Calculated properties

At the PBEsol ΔSCF on r²SCAN+rVV10 geometries level, a surface Ag atom (bonded to 9 Ag, and to C of the adsorbate; 0.1 Å above the adsorbate-free surface's top heavy atom) beside the adsorbed product of the step ZnEt2 → ZnEt* + Et* on bare Ag(111) (coverage 0.87 per nm²) (remark: its lab check passed, but had no case like this; the product may have lower forms) shows an EB(Ag 3d5/2) (EF = 0, calibrated to one experimental line) of 368.15 eV and an Ag 3d5/2 binding energy shift relative to the substrate peak of -0.16 eV.